Q: What does PET-MAD-S 1.6 (machine-learned potential) give for TeMoO6 (P4mm) (remark: without LO-TO splitting)?
A: The highest-frequency Γ mode without LO–TO splitting is 972 cm-1.

Task: estimate the PET-OMat-S (machine-learned potential) result for trigonal Bi2SbTe3 (P-3m1).
Answer: ΔH_f -0.04 eV per atom

Q: What does PBE give for monoclinic Zn2GaIn3O8 (Cm) (remark: doubtful)?
A: The hole effective mass m_h* harmonically averaged over directions is 0.846 m₀.

Q: What does PBEsol give for tetragonal Al4AsSb3 (I-42m)?
A: The incompressibility is 58 GPa.

Q: What does PBE+D3(BJ) give for LiAgCl2 (R-3m) (remark: without LO-TO splitting)?
A: The highest-frequency Γ mode without LO–TO splitting is 295 cm-1.

Q: What does PBE+U give for orthorhombic Gd2ReC2 (Pnma)?
A: The largest on-site spin moment is 6.930 μ_B.

Task: estimate the Stillinger-Weber (force field) result for a nanosheet of WSSe (+2% uniaxial strain along a shortest lattice vector).
Answer: energy difference ΔE with respect to the unstrained lattice 4.413 meV atom⁻¹ and 2D uniaxial stress σ (positive in tension) 2.347 N/m

Q: What does WC give for HfTi2NbSi8 (Amm2) (+4.5% biaxial strain in the (001) plane)?
A: The density of states within about 0.4 eV of the Fermi energy is 0.375 states/eV per atom.